Computed values

compound	space group	system	functional	remark	E_form [eV atom⁻¹]
Cd2Hg4S3Se3	P3m1	-	PBEsol	-	-0.31
Ni₇Zn₃	C2/m	FM state	optB86b-vdW	doubtful: it includes the strain energy of another functional's geometry	-0.15